First-principles data

Task: estimate the DFT-PBEsol result for the (110) surface of Fe4Al3Si (space group P4/mmm) (6.0 Å film).
Answer: calculated band gap 0.00 eV

Q: What does r²SCAN+D3(BJ) give for a 2D form of In3Ga3SeTe5 (space group No. 8) (1 monolayer)?
A: The cleavage energy is 0.25 J/m2.